Computed values

| Formula | Space group | Theory | Lattice constant a [Å] | Lattice constant b [Å] | Lattice constant c [Å] | Density [g/cm³] | Mean distance to the nearest neighbour [Å] | Shortest distance between two atoms [Å] |
|---|---|---|---|---|---|---|---|---|
| Zr6IrCu5 | Cmmm | r²SCAN | 4.589 | 13.77 | 6.593 | 8.425 | 2.778 | 2.750 |